{"formula": "Mn2LaNTe2", "sg": "No. 59", "xc": "DFT (r2SCAN)", "density [g/cm³]": 5.71, "energy above competing phases [meV/atom]": 18, "cohesive energy [eV/atom]": 4.39}